Calculated properties

Formula & System & Theory & Remark & Result \\
\hline
amorphous SiO2 with 4.1 OH per nm² & reaction CCTBA → Co2(CO)5(C6H10)* + CO (CCTBA = dicobalt hexacarbonyl tert-butylacetylene), 1.45 nm² cell & r2SCAN+rVV10 & this method missed its lab check on barriers; an approximate top, which may be no true saddle; an unconfirmed saddle; one patch of a glass that a learned potential made; the saddle may be that of another motion; the slab has a lower form & transition-state level, with the zero of energy at the separated reactants 0.69 eV \\
clean Cu(111) & reaction Ru(EtCp)2 → Ru(EtCp)* + EtCp* (Ru(EtCp)2 = bis(ethylcyclopentadienyl)ruthenium) at a full inhibitor layer of butylsilane (bound by SiH3(nBu) → SiC4H11* + ½ H2; 6.1 per nm²), 1.48 nm² cell & optB88-vdW//r2SCAN+rVV10 & not checked against measurements; a surface atom is drawn up, over an unknown barrier; from a constrained structure, not a true saddle; its electronic state is in doubt & transition-state level, with the zero of energy at the separated reactants 4.39 eV; activation barrier from the adsorbed state 5.08 eV \\